Simulation summary

Within GGA-PBEsol, Hf2LiGa (Fm-3m) is found to have a lowest zone-centre optic mode frequency (negative when imaginary) of 137.9 cm⁻¹, a λ$_e$-ph of 0.247 and an electron mean free path (EMFP) at room temperature of 7.219 nm.
VNbMoP$_3$ (R3, #146) (+1.6% equibiaxial strain in (0001), other strain components zero) was studied in HSE06, where its lowest zone-centre optic mode frequency (negative when imaginary) equals 203.1 cm⁻¹.
Nb$_2$CSi (P6$_3$/mmc, #194) was studied in GGA-PBEsol, where its lowest zone-centre optic mode frequency (negative when imaginary) equals 111.7 cm⁻¹.
Within HSE06, MgYZn$_2$Al (I$\bar{4}$m2, #119) is found to have a lowest zone-centre optic mode frequency (negative when imaginary) of 104.3 cm⁻¹.
ZrAuZn$_2$ (P4/mmm, #123) was studied in LDA, where its lowest zone-centre optic mode frequency (negative when imaginary) equals 87.88 cm⁻¹.
Within r²SCAN, InAl3AsSb3 (Cm) (+1% biaxial strain in the (001) plane) is found to have a lowest zone-centre optic mode frequency (negative when imaginary) of 43.90 cm⁻¹.
In2BP3 (I-4m2) was studied in SOGGA, where its lowest zone-centre optic mode frequency (negative when imaginary) equals 46.45 cm⁻¹.
Au$_7$Cu (Fm$\bar{3}$m, #225) was studied in r²SCAN, where its lowest zone-centre optic mode frequency (negative when imaginary) equals 36.03 cm⁻¹.
ordered In$_{0.6}$Al$_{0.4}$As$_{0.2}$Sb$_{0.8}$ (R3m, #160) (at 3 gigapascals) was studied in SevenNet-l3i5 (machine-learned potential), where its lowest zone-centre optic mode frequency (negative when imaginary) equals 16.74 cm⁻¹.
CrB-type ScSi (Cmcm) (at 2.5 GPa) was studied in HSEsol, where its lowest zone-centre optic mode frequency (negative when imaginary) equals 201.3 cm⁻¹.
HfAgCu (P4/nmm, #129) was studied in PET-OMat-S (machine-learned potential), where its lowest zone-centre optic mode frequency (negative when imaginary) equals 65.59 cm⁻¹.
Within r²SCAN, ordered Cd$_{0.4}$Zn$_{0.6}$S$_{0.6}$Se$_{0.4}$ (Imm2, #44) (+2% isotropic strain within the (010) plane) is found to have a lowest zone-centre optic mode frequency (negative when imaginary) of 43.43 cm⁻¹, an average high-frequency dielectric constant of 5.934 and a polarization-averaged long-wavelength refractive index of 2.436.
Within GGA-PBEsol, NiAu$_4$Cu (P4/mmm, #123) is found to have a lowest zone-centre optic mode frequency (negative when imaginary) of 53.00 cm⁻¹.
Within HSE06, EuSc2O4I (P4/mmm, #123) is found to have a lowest zone-centre optic mode frequency (negative when imaginary) of -46.11 cm⁻¹.
Within PET-MAD-S 1.6 (machine-learned potential), Rh$_4$PtAl$_5$ (P4/mmm, #123) is found to have a lowest zone-centre optic mode frequency (negative when imaginary) of 64.91 cm⁻¹.
Within GGA-PBEsol, K$_2$VBr$_3$F (Immm, #71) (remark: not the ground state) is found to have a lowest zone-centre optic mode frequency (negative when imaginary) of 45.77 cm⁻¹.
In$_5$N$_2$AsSb$_2$ (R3m, #160) was studied in GGA-PBEsol, where its lowest zone-centre optic mode frequency (negative when imaginary) equals 19.71 cm⁻¹.
Ta$_9$Sn$_2$Pb (C2/m, #12) was studied in PET-OMAD-S (machine-learned potential), where its lowest zone-centre optic mode frequency (negative when imaginary) equals 38.48 cm⁻¹.
Within MACE-MPA-0 (machine-learned potential), 2H-CuAlO2 (P63/mmc) (-0.8% biaxial strain in the (10-10) plane) is found to have a lowest zone-centre optic mode frequency (negative when imaginary) of 71.55 cm⁻¹.
InSbTe$_3$ (R3m, #160) (sheared by +3% between the [1$\bar{1}$00] and [0001] axes) was studied in r2SCAN+D3(BJ), where its lowest zone-centre optic mode frequency (negative when imaginary) equals 31.48 cm⁻¹.
Within r²SCAN, CaAuF$_5$ (P$\bar{1}$, #2) (+0.5% isotropic strain within the (001) plane) is found to have a lowest zone-centre optic mode frequency (negative when imaginary) of 68.07 cm⁻¹, an average high-frequency dielectric constant of 2.262 and a polarization-averaged long-wavelength refractive index of 1.504.
Within PET-OMat-S (machine-learned potential), Au$_2$ZnSiTe$_4$ (I$\bar{4}$, #82) (constrained to the Ag$_2$ZnSiTe$_4$ lattice) is found to have a lowest zone-centre optic mode frequency (negative when imaginary) of 12.63 cm⁻¹.
Within GGA-PBEsol, SrAlF$_6$ (Fm$\bar{3}$m, #225) is found to have a lowest zone-centre optic mode frequency (negative when imaginary) of 34.34 cm⁻¹.
MgCdInBi (Pmmm, #47) (uniaxial strain ∥ [001]: -1.6%) was studied in MACE-MPA-0 (machine-learned potential) (remark: doubtful: it relaxed to a cell whose proportions differ from the given one's by over 8%), where its lowest zone-centre optic mode frequency (negative when imaginary) equals 25.35 cm⁻¹.